{"compound": "C54 TiGe2", "space_group": "Fddd", "system": "substrate: MgO(001)", "method": "r2SCAN", "ε_misfit on MgO(001) (best simple lattice match) [%]": 4.2, "MCIA on MgO(001) (mismatch ≤ 2%) [Å²]": 132}
{"compound": "Ge/ZnSe0.8125Te0.1875 on Ge(110)", "method": "HSE06 with spin–orbit coupling", "valence band offset of Ge with respect to ZnSe0.8125Te0.1875 [eV]": 1.16, "theoretical bandgap of Ge [eV]": 0.716, "theoretical bandgap of ZnSe0.8125Te0.1875 [eV]": 2.02}
{"compound": "AlB2-type YSi2(10-10) deposited on rock-salt GdSb(100)", "method": "r²SCAN+rVV10", "interfacial work of separation [J/m²]": 1.09, "minimum interfacial distance [Å]": 2.68, "work function of YSi2 minus that of GdSb [eV]": 0.425}
{"compound": "tetragonal ZnGa2Se4(001) deposited on orthorhombic AlInN2(100) [wurtzite (11-20)], lattice match 2", "method": "r²SCAN+rVV10", "interfacial work of separation [J/m²]": 1.85, "minimum interfacial distance [Å]": 1.88, "interface dipole potential step ΔV [eV]": 0.397}
{"compound": "vertical CaFI/GeH heterostructure of monolayers", "method": "HSE06 with r²SCAN's spin-orbit shift", "theoretical bandgap of GeH [eV]": 1.95, "theoretical bandgap of CaFI [eV]": 5.25}
{"compound": "tetragonal MnIr(112) deposited on orthorhombic Sb2S3(101), lattice match 2", "method": "r²SCAN+rVV10", "minimum interfacial distance [Å]": 2.20, "interface dipole potential step ΔV [eV]": -1.46}
{"compound": "orthorhombic CaCl2(100) deposited on tetragonal CuInSe2(101)", "method": "r²SCAN+rVV10", "interfacial work of separation [J/m²]": 0.454, "minimum interfacial distance [Å]": 2.50, "interface dipole potential step ΔV [eV]": 0.600}
{"compound": "NiGeTeO6", "space_group": "P42nm", "method": "r²SCAN+U", "shear modulus [GPa]": 113, "Young's modulus of elasticity [GPa]": 287}